* Be2Mn (space group P63/mmc), neutral vacant beryllium site (Va_Be) (site 1 of 2), 36-atom cell, Be-rich: rVV10 (remark: doubtful: it includes the strain energy of another functional's geometry) ΔEf 1.95 eV
* TaMoS2Se2 (space group P3m1), neutral vacant molybdenum site (Va_Mo), 24-atom cell, from the pure elements: SevenNet-l3i5 (machine-learned potential) (remark: doubtful: it includes the strain energy of another functional's geometry) ΔEf 4.23 eV
* In3GaSe2S2 (space group P3m1), neutral In vacancy (next to 1 In and 3 Se), 32-atom cell, from the pure elements: PBE+D3(BJ) ΔEf 2.78 eV
* CdSbSe3, neutral Sb vacancy in a sheet, 30-atom cell, from the pure elements: LDA (remark: doubtful) ΔEf 1.44 eV
* TiIrSi (space group Pnma), neutral vacant iridium site (Va_Ir), 24-atom cell, from the pure elements: PBEsol ΔEf 3.14 eV
* CdBiO2Br (space group P21/m), neutral vacant cadmium site (Va_Cd), 30-atom cell, from the pure elements: PBEsol ΔEf 4.71 eV
* GaN (space group P63mc), neutral vacant gallium site (Va_Ga), under +4.5% of biaxial strain in the (0001) plane, 36-atom cell, N-rich: LDA (remark: doubtful: it includes the strain energy of another functional's geometry) ΔEf 6.31 eV
* SrMg2CS (space group P3m1), neutral S interstitial, 30-atom cell, from the pure elements: LAK (remark: doubtful: it includes the strain energy of another functional's geometry) ΔEf -0.16 eV
* ordered AlP0.5Sb0.5 (space group P3m1), neutral antisite antimony on the phosphorus sublattice (Sb_P), 36-atom cell, from the pure elements: PET-OMat-S (machine-learned potential) ΔEf 0.70 eV
* ScNbC2 (space group R-3m), neutral vacant niobium site (Va_Nb), under -0.5% of biaxial strain in the (0001) plane ({111} on the underlying cubic axes), 28-atom cell, from the pure elements: rev-vdW-DF2 (remark: doubtful: it includes the strain energy of another functional's geometry) ΔEf 9.24 eV
* InAlPAs (space group Pm), neutral vacant aluminum site (Va_Al) (site 2 of 3), 24-atom cell, from the pure elements: SevenNet-l3i5 (machine-learned potential) ΔEf 2.85 eV
* Cu2AlGaS4 (space group I-4), neutral antisite aluminum on the gallium sublattice (Al_Ga), 32-atom cell, from the pure elements: PBE ΔEf -0.94 eV
* ScInGa2O6 (space group R3), neutral Sc-on-In antisite, 40-atom cell, from the pure elements: PBEsol ΔEf -4.90 eV
* PbSnSTe (space group R3m), neutral vacant tin site (Va_Sn), 28-atom cell, from the pure elements: PBEsol (remark: doubtful: it includes the strain energy of another functional's geometry) ΔEf 1.96 eV
* Hf2N2O (space group I4/mmm), neutral vacant nitrogen site (Va_N), 25-atom cell, from the pure elements: PBE (remark: doubtful: it includes the strain energy of another functional's geometry) ΔEf 4.46 eV
* ZrN (space group P63/mmc), neutral H interstitial, 36-atom cell, Zr-rich: r2SCAN (remark: doubtful: it includes the strain energy of another functional's geometry) ΔEf 0.50 eV
* Ti2AlCu (space group P4/mmm), neutral H interstitial, 32-atom cell, from the pure elements: PBEsol ΔEf -0.42 eV
* ordered Nb3Al0.5In0.5 (space group Pm-3), neutral antisite niobium on the indium sublattice (Nb_In), 32-atom cell, from the pure elements: PET-OMAD-S (machine-learned potential) ΔEf 0.03 eV
* MnCr2O4 (space group I41md), neutral Mn-on-Cr antisite, 28-atom cell, from the pure elements: LDA (remark: doubtful: it includes the strain energy of another functional's geometry) ΔEf 1.05 eV
* Pt (space group Fm-3m), neutral B interstitial, 27-atom cell, from the pure elements: PBEsol (remark: doubtful) ΔEf 0.02 eV
* Cu (space group Fm-3m), neutral carbon interstitial defect (C_i), 27-atom cell, from the pure elements: r2SCAN (remark: doubtful) ΔEf 2.76 eV
* Nb3S4 (space group P63/m), neutral vacant sulfur site (Va_S) (6-fold site), 28-atom cell, Nb-rich: PBE ΔEf 1.09 eV
* GaAlO3 (space group R3c), neutral Al-on-Ga antisite, 40-atom cell, from the pure elements: SevenNet-0+D3(BJ) (machine-learned potential) ΔEf -2.94 eV
* Ti3HfCN3 (space group R3m), neutral Ti vacancy (site 1 of 3), under +4.5% of biaxial strain in the (0001) plane, 32-atom cell, from the pure elements: r2SCAN ΔEf 3.08 eV